DFT (r2SCAN) run on Pt5Cu2Sn in No. 55 finished: imaginary dielectric function ε2 (interband only) at 0.5 eV = 103, imaginary dielectric function ε2 (interband only) at 0.75 eV = 72, imaginary dielectric function ε2 (interband only) at 1 eV = 56, imaginary dielectric function ε2 (interband only) at 1.25 eV = 46, imaginary dielectric function ε2 (interband only) at 1.5 eV = 35, imaginary dielectric function ε2 (interband only) at 2 eV = 21
DFT (r2SCAN) run on MnPd5P in No. 123 finished: 450 nm reflectance = 55 %, 550 nm reflectance = 60 %, 633 nm reflectance = 59 %, 650 nm reflectance = 59 %
DFT (r2SCAN) run on HfGe(BO3)2 in No. 148 finished: per-atom electron population of the occupied B(2p) states = 1.0, barycentre of the filled part of the B 2p band referenced to the valence band edge Ev = -5.48 eV, per-atom electron population of the occupied O(2p) states = 4.9, barycentre of the filled part of the O 2p band referenced to the valence band edge Ev = -3.86 eV
DFT (r2SCAN) run on Zr4MnN2 in No. 63 finished: per-atom electron population of the occupied Zr(4d) states = 2.8, band center ε_4d − EF of occupied Zr states = -2.30 eV, per-atom electron population of the occupied Mn(3d) states = 5.6, band center ε_3d − EF of occupied Mn states = -2.51 eV, per-atom electron population of the occupied N(2p) states = 4.1, band center ε_2p − EF of occupied N states = -4.67 eV
DFT (r2SCAN) run on V4Mn3Ga in Pmmm finished: unscreened plasma frequency = 3.75 eV, root mean square (RMS) electron velocity on the Fermi surface = 3.49 ×10⁵ m/s, resistivity–mean free path product (ρλ) = 14.3 ×10⁻¹⁶ Ω m², plasma frequency along the direction where it is lowest = 3.17 eV, maximum plasma frequency = 4.30 eV, resistivity–mean free path product along the best axis = 10.8 ×10⁻¹⁶ Ω m²
r²SCAN+rVV10 run on CsSb2Se4 in No. 2 finished: cell volume per atom = 31.1 A^3/atom
DFT (r2SCAN) run on Sr2La6Cu3IrO16 in No. 12 finished: magnetic polarization J = 0.061 T
r²SCAN+rVV10 run on C24H24MnN6O8S2 in P-1 finished: CBM effective mass = 7.50 m_e
r²SCAN+U+rVV10 shifted to the HSE06 gap run on Ag2FeBr4 in No. 121 finished: static index of refraction (electronic only) = 1.93, high-frequency dielectric constant = 3.73, index of refraction at 589 nm = 1.99, Δn(λ → ∞) = 0.027, double refraction for 589 nm light = 0.032, Abbe number = 19
r²SCAN+SOC run on FrLi3S2 in No. 12 finished: spin splitting of the valence band = 0.00 meV, k-linear spin-splitting coefficient of the valence band = 0.00 eV Å, spin splitting ΔCB = 0.00 meV, coefficient α of the linear-in-k spin splitting in the conduction band = 0.00 eV Å
DFT (r2SCAN) run on Na2PuO3 in C2/c finished: CBM effective mass = 8.90 m_e
r²SCAN shifted to the HSE06 gap run on CsAgBiF6 in No. 1 finished: static index of refraction (electronic only) = 1.65, high-frequency dielectric constant = 2.73, index of refraction at 589 nm = 1.69, Δn(λ → ∞) = 0.127, double refraction for 589 nm light = 0.161, Abbe number = 17
DFT (r2SCAN) run on BaPd2PtIn4 in R-3m finished: 450 nm reflectance = 37 %, 550 nm reflectance = 52 %, 633 nm reflectance = 66 %, 650 nm reflectance = 67 %
r²SCAN+U run on LiSr4Mo3O12 in Im-3m finished: average Li Bader charge = 0.91 e, average Sr Bader charge = 1.66 e, average Mo Bader charge = 2.64 e, average O Bader charge = -1.29 e
r²SCAN+rVV10 shifted to the HSE06 gap run on AgIn5Se8 in C2 finished: refractive index (589 nm, 17° from c) = 2.91, refractive index at 589 nm in a direction 17° from the a axis = 2.92, RI at 589 nm (along b) = 2.94
DFT (r2SCAN) run on MgAt2O6 in No. 4 finished: nearest-neighbour bond length d(At–O) = 1.95 angstrom, nearest-neighbour bond length d(Mg–O) = 2.04 angstrom
r²SCAN+rVV10 run on La6As2PSe3 in No. 12 finished: nearest-neighbour bond length d(La–P) = 2.97 angstrom, nearest-neighbour bond length d(La–As) = 3.02 angstrom, nearest-neighbour bond length d(La–Se) = 3.08 angstrom
DFT (r2SCAN) run on NiPd2Sn4 in No. 166 finished: N_3d(EF) of Ni in states/(eV·Ni atom) = 0.43, N_4d(EF) of Pd in states/(eV·Pd atom) = 0.17, N_5s(EF) of Sn in states/(eV·Sn atom) = 0.058, N_5p(EF) of Sn in states/(eV·Sn atom) = 0.30
r²SCAN+U+rVV10 run on Rb2MoOCl5 in No. 107 finished: cell volume per atom = 26.2 A^3/atom
DFT (r2SCAN) run on BaSr3In3 in No. 166 finished: dip position in the reflection spectrum = 540 nm, reflectance at the local minimum of the reflection spectrum = 40 %
DFT (r2SCAN) run on RbH2PO3 in P21/c finished: nearest-neighbour bond length d(H–O) = 1.00 angstrom, nearest-neighbour bond length d(H–P) = 1.41 angstrom, nearest-neighbour bond length d(P–O) = 1.50 angstrom, nearest-neighbour bond length d(Rb–O) = 2.90 angstrom
DFT (r2SCAN) run on NbCo6Ga5 in Cmmm finished: largest sphere-integrated spin magnetic moment = 1.00 μ_B
r²SCAN+rVV10 run on YAgCl4 in No. 10 finished: mean Bader atomic volume of silver = 19.8 Å3, mean Bader atomic volume of yttrium = 13.9 Å3, mean Bader atomic volume of chlorine = 30.8 Å3
DFT (r2SCAN) run on Ti4Ta2NbMo2 in No. 2 finished: hyperbolic bandwidth = 0.00 eV, mean imaginary part of the interband dielectric function from 800 to 2500 nm = 57